DFT results

near-interface oxygen vacancy in a-ZrO2/a-Al2O3, depth in a-ZrO2 = 1.8 Å, relative to interface 1 by HISS (remark: one site in one model; the glass itself may hold the carrier; a lower structure may be missing; the same calculation in HSE06 missed its lab check) → transition level above valence band of amorphous ZrO2 (+2/+1) 5.10 eV